First-principles data

- α-cristobalite SiO2(101) with 4.9 OCH3 per nm², etch step (*O)3Si(OCH3) + HF(g) + NH3(g) → (*O)3SiF + CH3OH(g) + NH3(g) (HF replacing OCH3, with NH3 as the proton's relay), 1.63 nm² cell: r2SCAN+rVV10 E_HOMO − E_vac of the slab before reaction -6.72 eV, position of the slab's lowest empty level prior to reaction, with the vacuum level set to zero -0.48 eV, vacuum-aligned highest occupied level of the product slab, free of gaseous products -6.84 eV, lowest unoccupied eigenvalue of the reacted slab, referenced to the vacuum level, with no gas-phase products present -0.61 eV